Simulation summary

| crystal | method | remark | thermodynamic threshold energy at 0 K [eV] |
|---|---|---|---|
| the gas-phase ion-pair formation e⁻ + BMe(NH2)2 → BMe(NH2)⁺ + NH2⁻ + e⁻ | ωB97M-V//ωB97X-D3(BJ) | not checked against measurements | 10.77 |
| dissociative attachment process e + AsOI$_{2}$ → O + AsI$_{2}$⁻ in the gas phase | r²SCAN-D4//ωB97X-D3(BJ) | not checked against measurements; a ground state's spin is unsure | 1.73 |
| gas-phase dissociative electron attachment e⁻ + SiMe2(iBu) → SiMe(iBu)⁻ + CH3 | CCSD(T)//ωB97X-D3(BJ) | not checked against measurements | 2.09 |
| the gas-phase ion-pair formation e⁻ + SnH3F → SnH2F⁺ + H⁻ + e⁻ | ωB97M-V//ωB97X-D3(BJ) | not checked against measurements | 10.45 |
| the gas-phase ion-pair formation e⁻ + SnHEt2 → SnEt2⁺ + H⁻ + e⁻ | PBE0-D3(BJ)//ωB97X-D3(BJ) | not checked against measurements | 8.64 |
| gas-phase ion-pair formation e⁻ + PdCpF → PdCp⁺ + F⁻ + e⁻ | PBE0-D3(BJ)//ωB97X-D3(BJ) | not checked against measurements; a ground state's spin is unsure | 7.33 |
| gas-phase dissociative ionization e⁻ + SnMeCl → SnCl + CH3⁺ + 2 e⁻ | ωB97M-V//ωB97X-D3(BJ) | not checked against measurements | 12.11 |
| dissociative attachment process e + PbH$_{3}$ → H + PbH$_{2}$⁻ in the gas phase | ωB97M-V//ωB97X-D3(BJ) | not checked against measurements | 0.38 |